Calculated properties

| crystal | space group | functional | colour parameter L* | redness (a*) | b* value | C* |
|---|---|---|---|---|---|---|
| Au6ZnGa intermetallic | P-1 | r2SCAN | 91 | -1 | 4 | 5 |